DFT results

* WS<sub>2</sub>, two-dimensional (2D) nanosheet, in-plane ε<sub>xx</sub> = ε<sub>yy</sub> = -0.5%: HSE06 theoretical electronic band gap 2.32 eV
* Lu4NO3 (space group Pm-3m), on the lattice of Sc4NO3: HSE06 theoretical electronic band gap 0.00 eV
* InGaB<sub>2</sub>N<sub>4</sub> (space group P1, no. 1): r2SCAN theoretical electronic band gap 2.24 eV
* C<sub>7</sub>H<sub>8</sub>S (space group P2<sub>1</sub>, no. 4): HSE06+D3 theoretical electronic band gap 4.82 eV
* Hf<sub>3</sub>Ti<sub>3</sub>CoSb<sub>2</sub> (space group P-62m, no. 189), at the lattice parameters of Hf<sub>3</sub>Zr<sub>3</sub>CoSb<sub>2</sub>: LDA theoretical electronic band gap 0.00 eV
* Pd5Ag (space group C2/m): HSE06 theoretical electronic band gap 0.00 eV
* Mo<sub>2</sub>Co<sub>5</sub>Rh (space group Amm2, no. 38), +3% isotropic strain within the (010) plane: HSE06 theoretical electronic band gap 0.00 eV
* Co<sub>4</sub>N (space group Pm-3m, no. 221), +1% uniaxial strain parallel to [001]: MS-PBEl theoretical electronic band gap 0.00 eV
* cubic CdSe (space group F-43m, no. 216), +1.5% uniaxial strain parallel to [111]: DD-RSH-CAM theoretical electronic band gap 1.52 eV [experiment: unstrained CdSe (zincblende, F-43m): band gap 1.7 eV (300 K)]
* Ga<sub>4</sub>TaNb<sub>3</sub>O<sub>16</sub> (space group C2, no. 5), -1.2% uniaxial strain parallel to [001]: evGW0@r2SCAN theoretical electronic band gap 5.24 eV
* GeSiO<sub>4</sub> (space group I4<sub>1</sub>md, no. 109), -1.5% isotropic strain within the (001) plane: HSE06 theoretical electronic band gap 5.50 eV
* Sn<sub>9</sub>Si<sub>7</sub> (space group P3m1, no. 156), 6 GPa: TM (remark: doubtful: the cell isn't fully relaxed) theoretical electronic band gap 0.00 eV